Calculated properties

## SiO2(101) surface (α-cristobalite) bearing 4.9 OH/nm² as single silanols, reaction O-Mn(EtCp)* + N2H4 → O-Mn(NHNH2)* + EtCpH (co-reactant's ligand exchange; following O-H* + Mn(EtCp)2 → O-Mn(EtCp)* + EtCpH; the grafted Mn is bonded to one O and one OH of the surface), cell cross-section 1.63 nm² parallel to the surface
transition-state theory on ωB97M-V//r2SCAN+rVV10 results
remark: r2SCAN+rVV10 missed its lab check on barriers; the products lie above the transition state
log10 of the rate constant of crossing the barrier in s⁻¹ (from the adsorbed state, 300 °C): 2.2
log10 of the rate constant of crossing the barrier in s⁻¹ (from the adsorbed state, 400 °C): 3.7

## amorphous Si3N4 with 4.3 NH2 and 4.3 NH per nm², etch step (*N)SiF3 + HF(g) + H2O(g) → *NH + H2O(g) + SiF4(g) (HF breaking the last Si-N back bond, with H2O as the proton's relay; once the site has reacted with 2 HF; the site also has a dative bond to *NH2), at the Si that starts bonded to F at 1.61, F at 1.61, F at 1.63, N at 1.72 and N at 2.15 Å, whose 1.72 Å bond breaks, 1.16 nm² cell
transition-state theory on HSE06-D3(BJ)//r2SCAN+rVV10 with a ωB97M-V cluster correction results
remark: r2SCAN+rVV10 missed its lab check on barriers; a higher saddle may lie on the way; its edge-sharing tetrahedra may be unusually reactive; one patch of a glass that a learned potential made; one site of one small amorphous model; the surface is metastable, as it has a lower form
log10 of the rate constant of crossing the barrier in s⁻¹ (from the adsorbed state, 25 °C): -17.4
log10 of the rate constant of crossing the barrier in s⁻¹ (from the adsorbed state, 250 °C): -5.2
log10 of the rate constant of crossing the barrier in s⁻¹ (from the adsorbed state, 600 °C): 1.3

## Ge(111), with one H on each top Ge atom, etch step (*Ge)GeH2(OH) → *GeH + GeH(OH)(g) (GeH(OH) leaving), 1.25 nm² cell
transition-state theory on HSE06-D3(BJ)//r2SCAN+rVV10 with a CCSD(T) cluster correction results
remark: r2SCAN+rVV10 missed its lab check on barriers
log10 of the rate constant of crossing the barrier in s⁻¹ (25 °C): -15.8
log10 of the rate constant of crossing the barrier in s⁻¹ (250 °C): -2.9
log10 of the rate constant of crossing the barrier in s⁻¹ (600 °C): 4.0